GaAl₂P₃ [Imm2] by GFN1-xTB (tight binding) -> lowest q = 0 optical phonon frequency ν_opt (minus sign if imaginary) 99.93 cm⁻¹
cubic perovskite cesium lead trifluoride by CHGNet 0.3.0+D3(BJ) (machine-learned potential) -> lowest q = 0 optical phonon frequency ν_opt (minus sign if imaginary) 23.39 cm⁻¹
ordered In₀.₄Ga₀.₆P [R3m], at p = 6 GPa by GFN1-xTB (tight binding) -> lowest q = 0 optical phonon frequency ν_opt (minus sign if imaginary) 25.04 cm⁻¹
YGaN₂ [P3m1] by PBEsol -> lowest q = 0 optical phonon frequency ν_opt (minus sign if imaginary) 36.29 cm⁻¹, direction-averaged optical dielectric constant 7.104, isotropically averaged refractive index n(λ → ∞) 2.665
SnSi7 [P3m1], on the lattice of GeSi7 by GFN1-xTB (tight binding) -> lowest q = 0 optical phonon frequency ν_opt (minus sign if imaginary) 37.54 cm⁻¹
ordered Hf₀.₇₅Zr₀.₂₅O₂ [P4̄2m], -3% [001] uniaxial strain by PBEsol -> lowest q = 0 optical phonon frequency ν_opt (minus sign if imaginary) 37.03 cm⁻¹, direction-averaged optical dielectric constant 5.356, isotropically averaged refractive index n(λ → ∞) 2.314, ne − no -0.121
spinel cadmium indate by r2SCAN+D4 -> lowest q = 0 optical phonon frequency ν_opt (minus sign if imaginary) 85.28 cm⁻¹
cadmium(II) fluoride [P4₂/mnm] by PBE+U -> lowest q = 0 optical phonon frequency ν_opt (minus sign if imaginary) 45.64 cm⁻¹, direction-averaged optical dielectric constant 2.548, isotropically averaged refractive index n(λ → ∞) 1.596, ne − no 0.042; vs lab value: CdF2 (Fm-3m): refractive index 1.55 (at 589 nm); CdF2 (fluorite, Fm-3m): electronic permittivity 2.4 (80 K)
MoSeTe, ultrathin sheet, +4.8% in-plane biaxial strain by Stillinger-Weber (force field) -> lowest q = 0 optical phonon frequency ν_opt (minus sign if imaginary) 136.3 cm⁻¹
silicon carbide [R3̄m], +0.8% [112̄0] uniaxial strain by GFN1-xTB (tight binding) -> lowest q = 0 optical phonon frequency ν_opt (minus sign if imaginary) 202.0 cm⁻¹
Ta2TiVC4 [P2/m] by MACE-MPA-0 (machine-learned potential) -> lowest q = 0 optical phonon frequency ν_opt (minus sign if imaginary) 104.5 cm⁻¹
Sr2Pt5Zn5 [Amm2] by PET-OMAD-S (machine-learned potential) -> lowest q = 0 optical phonon frequency ν_opt (minus sign if imaginary) 54.94 cm⁻¹
RhCoPd₂ [C2/m] by SevenNet-l3i5 (machine-learned potential) -> lowest q = 0 optical phonon frequency ν_opt (minus sign if imaginary) 95.58 cm⁻¹
LiAuS [P6₃/mmc] by BLYP -> lowest q = 0 optical phonon frequency ν_opt (minus sign if imaginary) -135.7 cm⁻¹
TiTaC₂ [Pmmn], +1.6% [100] uniaxial strain by MACE-MPA-0 (machine-learned potential) -> lowest q = 0 optical phonon frequency ν_opt (minus sign if imaginary) 116.9 cm⁻¹
θ-aluminium oxide [C2/m], +1% (001) biaxial strain by rigid-ion Morse (force field) -> lowest q = 0 optical phonon frequency ν_opt (minus sign if imaginary) 180.9 cm⁻¹